[LDA] magnesium metastannate (Pnma) (remark: doubtful: it includes the strain energy of another functional's geometry): heat of formation = -2.36 eV atom⁻¹
[PBEsol] InNiSn (F-43m): mean atomic volume = 19.3 Å³/atom
[HSE06] intermetallic ScZrPd₄Ga₂ (P-6m2): calculated band-gap energy = 0.00 eV
[HSE06] cesium potassium molybdenum chloride (Cs₂KMoCl₆) (Fm-3m): unit-cell parameter a = 10.92 angstrom, crystal density = 3.132 g/cm^3, nearest-neighbor distance averaged over all atoms = 2.790 angstrom
[HISS] intermetallic TaPd (P4/nmm), -1.5% biaxial strain parallel to (001): electronic DOS in a window of about ±0.2 eV centered on the Fermi energy = 0.323 states/eV per atom, ΔE vs. the undeformed cell = 7.614 meV/atom, mean in-plane stress (negative in compression) = -5.081 GPa
[r2SCAN] intermetallic LaHf₂CoIr (Cmcm): electronic DOS in a window of about ±0.2 eV centered on the Fermi energy = 0.790 states/eV per atom
[BEEF-vdW] SrCaPt3Zn (R3m), -0.75% uniaxial strain along [1-100]: calculated band-gap energy = 0.00 eV
[r2SCAN+D3(BJ)] hafnium tin platinum selenide (Hf₂SnPtSe₈) (P2/m), +2.4% strain along [100], no Poisson relaxation (remark: without LO-TO splitting): highest Γ-point phonon frequency = 240 cm⁻¹